Crystal  Symmetry  Method  Computed band gap [eV]  experiment
Ba₂GdBiO₆  #148  DFT-PBE  1.7  -
tetragonal NaNbO₃  #127  DFT-HSE06  3.0  NaNbO3 (Pbcm): band gap 3.28 eV (approximate)